DFT results

CrTi3C3N [#8], neutral N vacancy (V_N), 32-atom cell by DFT (r2SCAN) → density of states N(E) averaged over approximately EF ± 0.4 eV 0.248 states/eV per atom, degree of spin polarisation around EF -1.23 %, total magnetic moment per cell 1.415 μ_B, highest spin magnetic moment among all atomic sites 2.104 μ_B
BaPtSn3 [#107] by optB88-vdW → density of states N(E) averaged over approximately EF ± 0.4 eV 0.350 states/eV per atom
LaSc5Al4 [#123] by vdW-DF3-opt1 → density of states N(E) averaged over approximately EF ± 0.4 eV 0.719 states/eV per atom
CoPd2Sb8 [#2] by DFT (PBEsol) → density of states N(E) averaged over approximately EF ± 0.4 eV 0.433 states/eV per atom
HfZrS2Te2 [C2/m] by MS-B86bl → density of states N(E) averaged over approximately EF ± 0.4 eV 0.314 states/eV per atom
WRh2Co [#40], neutral antisite W on the Co sublattice (W_Co), 32-atom cell by DFT (PBEsol) → density of states N(E) averaged over approximately EF ± 0.4 eV 0.771 states/eV per atom, degree of spin polarisation around EF -1.05 %, highest spin magnetic moment among all atomic sites 0.451 μ_B
TiRu3RhAl3 [#99], Ti-site Mo (Mo_Ti), 1 in 4 by DFT (r2SCAN) → density of states N(E) averaged over approximately EF ± 0.4 eV 0.518 states/eV per atom
Ge3Si5C6 [#8], neutral Si vacancy (V_Si) (site 4 of 5), 42-atom cell by DFT (r2SCAN) → density of states N(E) averaged over approximately EF ± 0.4 eV 0.086 states/eV per atom
Ba2InReO6 [#225], In-site Pb (Pb_In), 1 in 4 by DFT (PBEsol) → density of states N(E) averaged over approximately EF ± 0.4 eV 0.349 states/eV per atom, degree of spin polarisation around EF 72.93 %, total magnetic moment per cell 7 μ_B, highest spin magnetic moment among all atomic sites 1.236 μ_B
La5AgPb3 [P63/mcm], Ca substituting for La (14-fold site), 1 in 20 by DFT (r2SCAN) → density of states N(E) averaged over approximately EF ± 0.4 eV 0.850 states/eV per atom
BaSrPd2P2 [#164], P-site As (As_P), 1 in 8 by BEEF-vdW → density of states N(E) averaged over approximately EF ± 0.4 eV 0.571 states/eV per atom
Y6Zn5Sn [C2/m], Ni substituting for Zn (site 2 of 3), 1 in 10 by WC → density of states N(E) averaged over approximately EF ± 0.4 eV 0.762 states/eV per atom
hexagonal tantalum diboride, Ta-site W (W_Ta), 1 in 8 by optB88-vdW → density of states N(E) averaged over approximately EF ± 0.4 eV 0.323 states/eV per atom
InSb (indium monoantimonide) [#63], In-site Mn (Mn_In) (site 1 of 2), 16.7% Mn by r2SCAN+rVV10 → density of states N(E) averaged over approximately EF ± 0.4 eV 0.364 states/eV per atom, degree of spin polarisation around EF 2.43 %, total magnetic moment per cell 4.76 μ_B, highest spin magnetic moment among all atomic sites 4.639 μ_B
Ti3Nb3Ta2C6 [Pm] by MS0 → density of states N(E) averaged over approximately EF ± 0.4 eV 0.395 states/eV per atom
TiVSn2S8 [#12] by hybrid DFT (HSE06) → density of states N(E) averaged over approximately EF ± 0.4 eV 0.044 states/eV per atom, degree of spin polarisation around EF 27.23 %, highest spin magnetic moment among all atomic sites 1.047 μ_B
Nb4AsP3 [#8], As-site Si (Si_As) (site 2 of 2), 1 in 4 by vdW-DF3-opt1 → density of states N(E) averaged over approximately EF ± 0.4 eV 0.396 states/eV per atom
Ni3AuC [#221], Au-site Ga (Ga_Au), 1 in 8 by vdW-DF-cx → density of states N(E) averaged over approximately EF ± 0.4 eV 0.810 states/eV per atom, highest spin magnetic moment among all atomic sites 0.001 μ_B
Au4CuSn3 [#187] by r2SCAN+SOC → density of states N(E) averaged over approximately EF ± 0.4 eV 0.390 states/eV per atom
Cu4GaP10 [#160], Cu-site Ag (Ag_Cu) (6-fold site), 1 in 8 by r2SCAN+rVV10 → density of states N(E) averaged over approximately EF ± 0.4 eV 0.331 states/eV per atom
PdCuSn4 [#69], neutral Pd vacancy (V_Pd), 24-atom cell by hybrid DFT (HSE06) → density of states N(E) averaged over approximately EF ± 0.4 eV 0.359 states/eV per atom
Ti5CN4 [I4/mmm], neutral Ti vacancy (next to 4 C and 2 N), 50-atom cell by optB88-vdW → density of states N(E) averaged over approximately EF ± 0.4 eV 0.370 states/eV per atom
Ca2Pd3Sb2 [#12] by AM05 → density of states N(E) averaged over approximately EF ± 0.4 eV 0.409 states/eV per atom
Mg4RhAg [#123] by MS-PBEl → density of states N(E) averaged over approximately EF ± 0.4 eV 0.283 states/eV per atom
LaFeAl11 [#2], neutral Al vacancy (V_Al) (next to 8 Al and 1 Fe), 26-atom cell by hybrid DFT (HSE06) → density of states N(E) averaged over approximately EF ± 0.4 eV 0.358 states/eV per atom
TaCo2Al [Fm-3m], Na substituting for Ta, 1 in 8 by DFT (r2SCAN) → density of states N(E) averaged over approximately EF ± 0.4 eV 0.311 states/eV per atom, degree of spin polarisation around EF 75.99 %, total magnetic moment per cell 12 μ_B, highest spin magnetic moment among all atomic sites 1.030 μ_B
Mg3FeAl9Si5 [P31m], As substituting for Si (site 2 of 2), 1 in 15 by DFT (r2SCAN) → density of states N(E) averaged over approximately EF ± 0.4 eV 0.219 states/eV per atom
MgLa3O [#221], neutral Mg vacancy (V_Mg), 40-atom cell by DFT (r2SCAN) → density of states N(E) averaged over approximately EF ± 0.4 eV 0.888 states/eV per atom
Sc15BiTe4Se4 [#1] by DFT (PBEsol) → density of states N(E) averaged over approximately EF ± 0.4 eV 0.947 states/eV per atom
TiAg4 [C2/m], W substituting for Ti, 1 in 6 by DFT (PBEsol) → density of states N(E) averaged over approximately EF ± 0.4 eV 0.816 states/eV per atom
Au5Ag [#123], neutral C interstitial (C_i), 24-atom cell by MS-B86bl → density of states N(E) averaged over approximately EF ± 0.4 eV 0.319 states/eV per atom
Y2Pd4GaSn3 [C222], Cu substituting for Pd (site 2 of 3), 1 in 12 by DFT (PBEsol) → density of states N(E) averaged over approximately EF ± 0.4 eV 0.493 states/eV per atom